Computed values

V3Al2N (P4_132, cubic)
functional: PET-OMat-S (machine-learned potential)
lowest zone-centre optic mode frequency (negative when imaginary): 154.4 1/cm

ScAl3N4 (Pmm2)
functional: PET-MAD-S 1.6 (machine-learned potential)
lowest zone-centre optic mode frequency (negative when imaginary): 194.2 1/cm

HfZr3N4 (Pm-3m)
functional: MACE-MPA-0 (machine-learned potential)
lowest zone-centre optic mode frequency (negative when imaginary): 107.3 1/cm

ZnCd3Te4 (P-43m), -2.4% uniaxial strain along [110]
functional: LDA
lowest zone-centre optic mode frequency (negative when imaginary): 32.95 1/cm

Cu2Al2S3Se (C2, monoclinic)
functional: PET-MAD-S 1.6+D3(BJ) (machine-learned potential)
lowest zone-centre optic mode frequency (negative when imaginary): 63.80 1/cm

CuPt-ordered In2PAs (R3m), -1% uniaxial strain along [0001]
functional: PET-MAD-S 1.6+D3(BJ) (machine-learned potential)
lowest zone-centre optic mode frequency (negative when imaginary): 44.78 1/cm

YZn2Si2 (P-3m1, trigonal)
functional: PET-OMat-S (machine-learned potential)
lowest zone-centre optic mode frequency (negative when imaginary): 72.63 1/cm

fluorite-type LuH2 (Fm-3m), -2% biaxial strain in the (001) plane
functional: r2SCAN
remark: doubtful
lowest zone-centre optic mode frequency (negative when imaginary): 965.3 1/cm

MgTe3 (P-421m), -1% biaxial strain in the (001) plane
functional: PET-MAD-S 1.6 (machine-learned potential)
lowest zone-centre optic mode frequency (negative when imaginary): 19.93 1/cm

tetragonal hafnium oxide
functional: PBEsol
lowest zone-centre optic mode frequency (negative when imaginary): 101.4 1/cm

AgBiAsI (R3m), on the lattice of AgBiPI
functional: MACE-MPA-0+D3(BJ) (machine-learned potential)
lowest zone-centre optic mode frequency (negative when imaginary): 51.97 1/cm

GeSi2 (Imm2), +1.6% biaxial strain in the (001) plane
functional: PW91
lowest zone-centre optic mode frequency (negative when imaginary): 103.8 1/cm